Simulation summary

- CrFePd3Pt3 (Amm2): MS-PBEl (remark: doubtful: it includes the strain energy of another functional's geometry) enthalpy of mixing ΔH_mix from the P4/mmm end members CrFePt6 and CrFePd6 -14.71 meV per atom